Calculated properties

| Formula | Symmetry | System | Method | Remark | Result |
|---|---|---|---|---|---|
| PbCdBr2I2 | C2/m, monoclinic | strained +3.38% in shear between [010] and [001] | HSE06+D3 | - | calculated electronic band gap 3.38 eV |
| LiZn2ScSe4 | I-42m, tetragonal | at the lattice parameters of LiZn2GaSe4 | GGA-PBEsol | - | frequency of the lowest Γ-point optical mode (negative values denote imaginary frequencies) 54.93 cm^-1 |
| PbS2 | I4/mcm | - | r²SCAN | - | mass per unit volume 6.309 g/cm^3; mean distance to the closest neighbouring atom 2.413 Å; lattice parameter a 6.151 Å; unit-cell parameter c 7.549 Å; average S-site bond length (first coordination sphere) 2.070 Å |
| CuAg | P-3m1, trigonal | - | PET-OMat-S (machine-learned potential) | - | G_Hill 30.11 GPa; Young's modulus E in the Hill approximation 82.61 GPa; elastic stiffness c11 151.0 GPa; elastic stiffness c12 99.01 GPa; elastic stiffness c13 74.84 GPa; elastic stiffness c33 168.6 GPa |
| CsRbLiRhBr6 | P3m1 | - | GGA-PBEsol | - | volume per atom 29.9 Å³ per atom |
| Al3BN2As2 | Cm, monoclinic | - | r²SCAN | - | frequency of the lowest Γ-point optical mode (negative values denote imaginary frequencies) 105.8 cm^-1 |
| NiAs-type BeTe | P63/mmc | - | GFN1-xTB (tight binding) | - | volume per atom 17.8 Å³ per atom |
| Rb2InAsI6 | R3, rhombohedral | under 1 GPa | GGA-PBEsol | - | volume per atom 39.3 Å³ per atom |
| Ga2Al2PAs3 | Fmm2 | +0.75% biaxial strain in the (001) plane | OFR2 | - | calculated electronic band gap 1.36 eV |
| Ta2TiGeSi5 | C2, monoclinic | - | OFR2 | doubtful: it includes the strain energy of another functional's geometry | formation energy -0.44 eV/atom |
| CoPtNi2 | F222 | - | optB86b-vdW | - | magnetic moment per atom 0.84 μB per atom |
| Ga3AlN4 | Cm | - | GGA-PBEsol | - | volume per atom 11.8 Å³ per atom |
| Rb2TlGaSe6 | Cm | - | optB88-vdW | doubtful: it includes the strain energy of another functional's geometry | formation energy -0.52 eV/atom |
| O1-nickel(IV) oxide | P-3m1, trigonal | - | HSE06+D3 | - | frequency of the lowest Γ-point optical mode (negative values denote imaginary frequencies) 575.6 cm^-1 |
| CsAgS | P63/mmc, hexagonal | - | GGA-PBEsol | - | elastic stiffness c13 15.88 GPa; elastic stiffness c33 49.00 GPa; elastic stiffness c44 15.51 GPa; Poisson's ratio (Voigt–Reuss–Hill average) 0.274; polycrystalline longitudinal sound velocity 3.423 km/s; transverse sound velocity v_t of the polycrystalline aggregate 1.911 km/s |
| SrMgSn2Al | I-4m2, tetragonal | - | PET-OMAD-S (machine-learned potential) | - | bulk modulus K 40 GPa |
| Ag2SnSe3 | Imm2, orthorhombic | - | rev-vdW-DF2 | without LO-TO splitting | highest Γ-point phonon frequency 215 cm^-1 |
| LaPdGe2Si | I4mm | - | r2SCAN+rVV10+SOC | - | density of states within about 0.2 eV of the Fermi energy 0.243 states/eV per atom |
| TaNi5 | Cmmm, orthorhombic | under biaxial strain of -2.25% in the (001) plane, other dimensions fixed | r2SCAN+rVV10 | - | density of states within about 0.2 eV of the Fermi energy 0.740 states/eV per atom; strain energy 20.31 meV/atom; average of the two in-plane principal stresses (tension taken as positive) -13.52 GPa |
| Ti3NbMoSi3 | P4mm, tetragonal | at the lattice parameters of Ti3NbMoAl3 | rMS-RPBEl | - | magnetic moment per atom 0.19 μB per atom |
| Sr2BaAl | P4mm, tetragonal | - | HSE | - | elastic stiffness c13 10.76 GPa; elastic stiffness c33 21.63 GPa; elastic stiffness c44 12.80 GPa; Poisson's ratio (Voigt–Reuss–Hill average) 0.211; polycrystalline longitudinal sound velocity 3.151 km/s; transverse sound velocity v_t of the polycrystalline aggregate 1.907 km/s |
| Sc2Ga | I4/mmm, tetragonal | - | MACE-MPA-0 (machine-learned potential) | - | G_Hill 31.55 GPa; Young's modulus E in the Hill approximation 81.62 GPa; elastic stiffness c11 103.4 GPa; elastic stiffness c12 24.27 GPa; elastic stiffness c13 65.00 GPa; elastic stiffness c33 95.39 GPa |
| ZnSc2GeO6 | P-3m1, trigonal | - | rVV10 | - | volume per atom 12.4 Å³ per atom |
| ordered Hf0.25Zr0.75S0.25Te1.75 | P3m1, trigonal | - | rev-vdW-DF2 | - | formation energy -1.10 eV/atom |
| HgPbS | P3m1 | - | GGA-PBEsol | without LO-TO splitting | highest Γ-point phonon frequency 163 cm^-1 |
| ordered NaInSe0.5Te1.5 | C2, monoclinic | - | optPBE-vdW | - | hole effective mass m_h* harmonically averaged over directions 0.428 m_0; G_Hill 5.78 GPa; Young's modulus E in the Hill approximation 15.90 GPa; Poisson's ratio (Voigt–Reuss–Hill average) 0.374; polycrystalline longitudinal sound velocity 2.647 km/s |
| MgRu2Ge2 | I4/mmm, tetragonal | - | N12 | - | volume per atom 16.6 Å³ per atom |
| Cs3Au2I | Immm, orthorhombic | uniaxial strain ∥ [001]: -3% | HSE | - | volume per atom 54.2 Å³ per atom |
| ordered Ba0.5Sr0.5O2 | Cmmm, orthorhombic | +1% (100) biaxial strain | r2SCAN+D4 | without LO-TO splitting | highest Γ-point phonon frequency 921 cm^-1 |
| Cs2SrSn2S4 | C2/m, monoclinic | - | PET-MAD-S 1.6 (machine-learned potential) | - | G_Hill 8.72 GPa; Young's modulus E in the Hill approximation 22.83 GPa; highest Γ-point phonon frequency of the simulation cell 283.0 cm^-1; Poisson's ratio (Voigt–Reuss–Hill average) 0.310; polycrystalline longitudinal sound velocity 2.785 km/s; transverse sound velocity v_t of the polycrystalline aggregate 1.462 km/s |
| TaTi3Si2Ge2 | Pm, monoclinic | - | r²SCAN | - | electron-phonon coupling parameter 0.392; mean free path of electrons at 300 K 5.163 nm |
| Zr4AlAsN2 | P-6m2, hexagonal | - | SCAN | - | formation energy -1.38 eV/atom |